Formula & Symmetry & System & Method & Remark & Result & measured \\
\hline
Sc₂C & P-3m1 & - & r²SCAN+D3(BJ) & without LO-TO splitting & maximum zone-center phonon frequency (no LO-TO splitting) 485 cm-1 & - \\
Cs₂WBr₆ & Fm-3m & - & DFT (PBEsol) & without LO-TO splitting & maximum zone-center phonon frequency (no LO-TO splitting) 210 cm-1 & - \\
Mg2Si & Fm-3m & -1.5% biaxial strain in the (110) plane & hybrid DFT (HSE06) & - & calculated smallest direct gap 2.587 eV; ΔE vs. the undeformed cell 4.292 meV per atom; mean in-plane stress σ∥ (positive = tensile) -2.221 GPa & unstrained Mg2Si (Fm-3m): smallest direct gap = 2.17 eV \\
WNbS₂Se₂ & P3m1 & - & rVV10 & - & lowest ω_opt(Γ) (< 0 if imaginary) 21.56 cm-1 & - \\
LiHSe & Cc & +0.8% [001] uniaxial strain & DFT (PBEsol) & - & ΔE vs. the undeformed cell 0.085 meV per atom; axial stress under uniaxial loading (tensile positive) 0.197 GPa & - \\
Ca₂ZnO₃ & Immm & - & evGW0@r²SCAN & - & calculated smallest direct gap 4.961 eV & - \\
Al4P3Sb & Pmm2 & - & DFT (r2SCAN) & - & E_f -0.58 eV atom⁻¹ & - \\
In₄Ga₃P₃As₄ & R3m & +3% [0001] uniaxial strain & DFT (PBEsol) & - & lowest ω_opt(Γ) (< 0 if imaginary) 29.25 cm-1 & - \\